{"formula": "otherwise H-saturated Si(110) surface", "case": "cell's unreacted Si-H bonds (7, held in place) around the step SiHCl3(g) → SiHCl2* + Cl* (at two bonded surface atoms (bare Si and bare Si)), A_cell = 1.3 nm²", "xc": "PBEsol Born charges", "remark": "not checked against measurements; rough, from few k-points", "summed infrared intensity of their stretches (before the step, field normal to the surface) [km/mol]": 54}
{"formula": "amorphous SiO2 with 4.1 OH per nm²", "case": "cell's unreacted O-H bonds (5, held in place) around the step O-H* + SiMe3(OEt) → O-SiMe3* + EtOH, 1.5 nm² cell", "xc": "PBEsol Born charges", "remark": "not checked against measurements; one small patch, and a learned potential made the glass; rough, from few k-points", "summed infrared intensity of their stretches (before the step, field normal to the surface) [km/mol]": 90}
{"formula": "hydroxylated α-Al2O3(0001) slab bearing 15.3 bridging OH per square nanometer of surface", "case": "cell's unreacted O-H bonds (16, held in place) around the step O-H* + SiMe3Cl → O-SiMe3* + HCl, A_cell = 1.4 nm²", "xc": "PBEsol Born charges", "remark": "not checked against measurements; the product may have lower forms; rough, from few k-points", "summed infrared intensity of their stretches (after the step, field normal to the surface) [km/mol]": 86}
{"formula": "otherwise H-covered Ge(110)", "case": "cell's unreacted Ge-H bonds (9, held in place) around the step GeH3* → GeH* + H2(g) (at two bonded surface atoms (Ge-GeH3 and Ge-H)), 1.4 nm² cell", "xc": "PBEsol Born charges", "remark": "not checked against measurements; rough, from few k-points", "summed infrared intensity of their stretches (before the step, field normal to the surface) [km/mol]": 114}